DFT results

reaction Rh(CH2CHCH2)3(g) + 1/2 [Al(N(CH3)2)3]2(g) → RhAl(s) + 3 CH3CHCH2(g) + 3 HCN(g) + 3 CH4(g) / ωB97M(2) with measured sublimation enthalpies and rev-vdW-DF2's formation energy of the solid (remark: the same calculation in ωB97M-V missed its lab check) / ΔH_rxn(298 K) 0.61 eV
reaction Ir(EtCp)(cod)(g) + 9/4 CH3OH(g) → Ir(s) + 15/2 C2H4(g) + 9/4 CO(g), cod: 1,5-cyclooctadiene / ωB97M(2) with measured sublimation enthalpies (remark: the same calculation in ωB97M-V missed its lab check) / ΔH_rxn(298 K) 5.64 eV